Task: estimate the hybrid DFT (HSE06) result for interstitial H in amorphous In-Ga-Sn-O with an In:Ga:Sn atomic ratio of 1:1:1 (remark: a learned potential made the glass; not checked against measurements; some of its traps are shallow in r2SCAN, and may ionise in a larger cell).
Answer: site-to-site standard deviation of the energy difference between the OH configuration with two adjacent trapped electrons and the hydride configuration (q = -1) 0.22 eV

Task: estimate the r2SCAN on HSE06 geometries result for chlorine at an interstitial site in silicon (Si) (charge 0, spin 1/2, about C2 symmetry, nucleus: Si with 4 Si at 2.34 to 2.36 Å, 5.43 Å from the atom with the most spin, mean of 2 alike) (remark: the cell is far too small for this state; sensitive to the k-mesh).
Answer: N↑ − N↓ in the atom's Voronoi cell 0.010 electrons

Task: estimate the PBEsol on HSE06 geometries result for Co on Hf's site in HfZrO4 (Pc) (polar orthorhombic phase, Hf and Zr in alternate (001) planes, charge -2, spin 3/2, about C1 symmetry, nucleus: Zr with 7 O at 1.98 to 2.29 Å, 3.6 Å from the atom with the most spin) (remark: not checked against measurements; the sign means little, as η is near 1).
Answer: quadrupolar coupling constant of ⁹¹Zr -27.9 MHz

Task: estimate the RPBE on r2SCAN geometries result for Au-for-Ru substitution in amorphous Ru50Ti50 (averaged over sites) (remark: not checked against measurements; a learned potential made the glass; some hops end in hardly any well; sites were chosen for an easy hop of the host's atom).
Answer: activation barrier for a jump into an adjacent vacant Ru site 0.40 eV